DFT results

r2SCAN run on Sn₂PbK₂Se₄ (space group C2/m, #12) finished: volume = 31.2 Å³ per atom
PBEsol run on Zn₃Pt (space group C2/m, #12), neutral Pt antisite on the Zn site (site 3 of 3), 32-atom cell, Pt-rich growth conditions finished: formation energy = -0.99 eV
rev-vdW-DF2 run on (100)-oriented Cu₃Pt surface (space group I4/mmm, #139), 9.3 Å thick finished: work function = 5.17 eV
r2SCAN run on CaRuCoSi2 (space group I-4m2), Ni substituting for Co, 1 in 5 finished: density of states within about 0.4 eV of the Fermi level = 0.449 states/eV per atom
r2SCAN run on ZnTe (space group P6422), Mg substituting for Zn, 1 in 12 finished: lattice constant a = 4.305 Å, lattice constant c = 9.789 Å, mean distance from the doped site to its 4 nearest neighbours = 2.796 Å, change in volume per atom = 1.312 %
PBEsol run on RhCr₂N (space group P-6m2, #187), neutral vacant Rh site, supercell of 36 atoms finished: density of states within about 0.4 eV of the Fermi level = 0.949 states/eV per atom
r2SCAN run on MoTaSe₃Te, two-dimensional crystal finished: lattice constant a = 3.451 Å, lattice constant b = 11.90 Å, height between the outermost atoms = 3.850 Å
PBEsol run on ZnY₄Se₃ (space group I4/mmm, #139), S substitutional on Se (site 1 of 2), 1 out of 12 finished: density of states within about 0.4 eV of the Fermi level = 0.486 states/eV per atom
PBEsol run on SnSi₃C (space group Imm2, #44), N substitutional on C (next to 4 Sn), 1 out of 10 finished: density of states within about 0.4 eV of the Fermi level = 0.177 states/eV per atom
r²SCAN+rVV10 run on WMo3SSe7 (space group Pm), Sb substituting for Mo (site 1 of 3), 1 in 12 finished: lattice constant a = 5.758 Å, lattice constant b = 3.328 Å, lattice constant c = 12.98 Å, mean distance from the doped site to its 6 nearest neighbours = 2.663 Å, change in volume per atom = 1.841 %
BEEF-vdW run on MnTiO₄ (space group P2/c, #13), neutral vacant Mn site, supercell of 24 atoms (remark: not the ground state) finished: calculated gap between filled and empty levels = 0.031 eV
PBEsol run on Ti₂WSiC₄ (space group P3m1, #156) finished: density of states within about 0.2 eV of the Fermi level = 0.324 states/eV per atom, shear modulus (Hill average) = 58.96 GPa, Young's modulus (Hill average) = 161.1 GPa, elastic constant C11 = 297.0 GPa, elastic constant C12 = 152.1 GPa, elastic constant C13 = 151.4 GPa
rev-vdW-DF2 run on tin(II) bromide (space group P-3m1, #164) finished: volume = 34.1 Å³ per atom
PBEsol run on (11-20)-oriented ZrBaP₂ surface (space group R-3m, #166), 3.9 Å thick finished: ionization energy = 3.86 eV
MACE-MPA-0 (machine-learned potential) run on VTi₁₀Sb₅ (space group C2, #5), neutral vacant Sb site (next to 8 Ti and 2 V), 32-atom supercell, referenced to the pure elements finished: formation energy = 3.61 eV
HSE06 run on Hf2NiCu3Ga2 (space group P3m1), neutral Cu-on-Ga antisite (next to 6 Cu), 32-atom cell, from the pure elements (remark: doubtful: it includes the strain energy of another functional's geometry) finished: formation energy = 1.12 eV